DFT results

Sc₅Pd₄Al, (101) film, ~10 Å thick ({510} of the parent cubic lattice) by DFT-HSE06 -> mean density of states in a window of roughly ±0.2 eV centred on E_F 0.517 states/eV per atom
Au₂Sb(112̄0) surface (P6₃/mmc), 8.3-Å-thick slab by DFT-r2SCAN (remark: doubtful) -> mean density of states in a window of roughly ±0.2 eV centred on E_F 0.472 states/eV per atom
Sr₃PdSn₃Bi₂, (10-10) film, ca. 14 Å thick, in the ordered crystal's own setting, outermost Sr sites occupied by Ca by DFT-r2SCAN -> mean density of states in a window of roughly ±0.2 eV centred on E_F 0.287 states/eV per atom
Heusler HfPd2Sn (Fm-3m) by DFT-r2SCAN -> mean density of states in a window of roughly ±0.2 eV centred on E_F 0.373 states/eV per atom, ⟨v_F⟩ 5.604 10⁵ m/s
BaMg(110) surface (P4/mmm), 12.2-Å-thick slab by HSE12s -> mean density of states in a window of roughly ±0.2 eV centred on E_F 0.909 states/eV per atom
BaCuGe₃(100) surface (I4mm), 4.5-Å-thick slab by r²SCAN+SOC -> mean density of states in a window of roughly ±0.2 eV centred on E_F 0.570 states/eV per atom
LaIrIn₂(010) surface (Cmcm), 10.2-Å-thick slab by rev-vdW-DF2 -> mean density of states in a window of roughly ±0.2 eV centred on E_F 0.626 states/eV per atom
Sr₂Cu₂Zn(100) surface (Immm), 6.3-Å-thick slab by DFT-HSE06 -> mean density of states in a window of roughly ±0.2 eV centred on E_F 0.529 states/eV per atom
Hf2TaS3Se3 (R3), sheet, 1 layer by HSEsol+SOC -> mean density of states in a window of roughly ±0.2 eV centred on E_F 0.345 states/eV per atom
Heusler ScNi₂Ga(110) surface, 8.4-Å-thick slab by DFT-PBEsol -> mean density of states in a window of roughly ±0.2 eV centred on E_F 0.673 states/eV per atom
TaSSe (R3m) by rev-vdW-DF2 -> mean density of states in a window of roughly ±0.2 eV centred on E_F 0.781 states/eV per atom, ⟨v_F⟩ 2.646 10⁵ m/s
La3In2Ga2 (C2/m) by DFT-PBEsol -> mean density of states in a window of roughly ±0.2 eV centred on E_F 0.809 states/eV per atom
Ta₂NbW₂Mo₄(100) surface (C2/m), 12.8-Å-thick slab by DFT-PBEsol -> mean density of states in a window of roughly ±0.2 eV centred on E_F 0.747 states/eV per atom
Y₃Rh₂In(110) surface (P4/mmm), 4.8-Å-thick slab by DFT-HSE06 (remark: doubtful) -> mean density of states in a window of roughly ±0.2 eV centred on E_F 0.419 states/eV per atom
YHfSb (P4/nmm) by LDA (VWN) -> mean density of states in a window of roughly ±0.2 eV centred on E_F 0.842 states/eV per atom
BaAu₂ZnIn(100) surface (I4̄m2), 6.7-Å-thick slab by DFT-PBEsol -> mean density of states in a window of roughly ±0.2 eV centred on E_F 0.436 states/eV per atom